First-principles data

* MgVO3 (#63), (110) surface, thickness t = 14.0 Å: PET-OMat-S (machine-learned potential) surface formation energy 1.2 J/m²